First-principles data

Th3RhIr2P3 [P63/mmc] was studied in r2SCAN, where its density equals 11.85 g/cm³, its energy relative to competing phases equals 8 meV/atom, its E_coh equals 6.70 eV atom⁻¹ and its density of states at the Fermi energy equals 0.37 per eV per atom.
Within r2SCAN, Zr2Ag [I4/mmm, no. 139] is found to have a density of 7.55 g/cm³, an energy relative to competing phases of -16 meV/atom, an E_coh of 4.85 eV atom⁻¹ and a density of states at the Fermi energy of 0.52 per eV per atom.
antimony(III) oxyfluoride [Cc, no. 9] was studied in PBE, where its density equals 4.63 g/cm³, its energy relative to competing phases equals 39 meV/atom and its E_coh equals 4.07 eV atom⁻¹.
Within r2SCAN, V3Sb2 [C2/m] (no spin) is found to have a density of 7.46 g/cm³, an E_coh of 4.04 eV atom⁻¹ and a density of states at the Fermi energy of 0.759 per eV per atom. In the lab, V3Sb2 (Fe3Sn2 type, R-3m) shows a density of 7.27 g/cm³ (X-ray density, X-ray diffraction).